Calculated properties

Zr3Ir2RhAl3 in P-62m by HLE17 → average DOS within approximately ±0.2 eV of the Fermi level 0.632 states/eV per atom